InGaZnO4 in a low-density amorphous state at 5.24 g/cm³, O atom (neighbours Ga at 1.82 Å (which has 3 O), Zn at 1.89 Å (4 O), Zn at 1.94 Å (4 O); 2.87 Å from the defect) at interstitial H (charge -1; as H on metal; nearest metals Ga at 1.6 Å, Zn at 3.1 Å, Zn at 3.2 Å, Ga at 3.2 Å and Zn at 3.3 Å)
functional: r2SCAN ΔSCF
remark: not checked against measurements; a learned potential made the glass; usually not the lowest form at this charge; without the cell's charged background, about 0.2 eV higher per unit of positive charge
oxygen 1s core-level binding energy minus its mean value in the film without defects: -0.62 eV